First-principles data

compound; symmetry; system; expt.; method; computed band gap [eV]
Ni2SnSb; -; film with its surfaces parallel to the (010) planes, about 10 Å thick (on the ordered crystal's own axes), with Ge for the outermost Sn; -; HSE06; 0.00
Y3ScIn4; -; film with its surfaces parallel to the (110) planes, about 10 Å thick, with Al for the outermost In; -; HSE06; 0.00
VRu3 (1 1 1) surface; Pm-3m; 10.8 Å film; -; HSE06; 0.00
TaMoC2; P4/mmm; -; -; HSE06; 0.00
In2PSb; -; film with its surfaces parallel to the (110) planes, about 9 Å thick; -; r2SCAN; 1.30
Cu2HgGeTeS3; Cm; -; -; HSE12; 1.19
LaIrIn4; Pmma; (001) surface, 22.3 Å film; -; HSE06; 0.00
Sr4SiGeO8; F222; -; -; optPBE-vdW; 3.76
Mn2Fe2Co; R3m; -; -; HSE06; 0.00
BaMgAu2Zn2; P-3m1; (10-10) surface, 15.6 Å film; -; HISS; 0.00
scrutinyite (PbO2); -; (0 1 0) facet, 5.9 Å film; bulk PbO2 (β, P42/mnm): optical gap 1.7 eV; r2SCAN; 0.75
Zr3Ta2C5; C2/m; (100) surface, 4.7 Å film; -; HSE06; 0.00